formula & space group & case & method & W$_{ad}$ on Zn(0001) (r²SCAN+rVV10) [J m-2] & r2SCAN+rVV10 wetting ratio with Zn(0001) \\
\hline
Cu$_{6}$InGe & #187 & partner: Zn(0001) & r2SCAN+rVV10 & 2.09 & 1.76 \\